Computed values

According to r²SCAN, ZrPt2 (Pnma) has a density ρ of 15.55 g/cc, an E_compound − E_competing phases of 60 meV per atom, an E_coh of 6.78 eV atom⁻¹ and a DOS at EF of 0.30 per eV per atom. According to r2SCAN+rVV10, Ac3MgIr (Cmcm) has a density ρ of 8.05 g/cc, an E_compound − E_competing phases of 68 meV per atom, an E_coh of 4.53 eV atom⁻¹ and a DOS at EF of 0.88 per eV per atom. According to r²SCAN, RuGe2 (C2/m) has a density ρ of 8.75 g/cc, an E_compound − E_competing phases of 46 meV per atom, an E_coh of 4.90 eV atom⁻¹ and a DOS at EF of 0.16 per eV per atom. At the r²SCAN level, Ca2Au2O7 (Fd-3m) shows a density ρ of 7.11 g/cc and an E_coh of 4.03 eV atom⁻¹. At the r²SCAN level, YBiAl2O6 (Pmc21) shows a density ρ of 7.08 g/cc, an E_compound − E_competing phases of 50 meV per atom and an E_coh of 6.00 eV atom⁻¹. At the r²SCAN level, Rb3GdSc2O6 (P6322) shows a density ρ of 5.32 g/cc, an E_compound − E_competing phases of 17 meV per atom and an E_coh of 5.51 eV atom⁻¹. According to r²SCAN, Th2ScSi2 (P4/mbm) has a density ρ of 7.86 g/cc, an E_compound − E_competing phases of 11 meV per atom, an E_coh of 5.77 eV atom⁻¹ and a DOS at EF of 0.91 per eV per atom. At the r2SCAN+rVV10 level, PbGe3O8 (P-3m1) shows a density ρ of 7.13 g/cc, an E_compound − E_competing phases of 83 meV per atom and an E_coh of 4.78 eV atom⁻¹. According to r²SCAN, Pt4AgSn5 (Cmcm) has a density ρ of 11.82 g/cc, an E_compound − E_competing phases of 40 meV per atom, an E_coh of 4.65 eV atom⁻¹ and a DOS at EF of 0.33 per eV per atom. At the r²SCAN level, KTbS2 (R-3m) shows a density ρ of 4.17 g/cc and an E_compound − E_competing phases of -207 meV per atom. According to r²SCAN, Na8Ca (I4/mmm) has a density ρ of 1.08 g/cc, an E_compound − E_competing phases of 28 meV per atom, an E_coh of 1.16 eV atom⁻¹ and a DOS at EF of 0.57 per eV per atom. According to r²SCAN, Ta4MoC5 (P63/mmc) has a density ρ of 13.36 g/cc, an E_compound − E_competing phases of 45 meV per atom, an E_coh of 8.09 eV atom⁻¹ and a DOS at EF of 0.27 per eV per atom.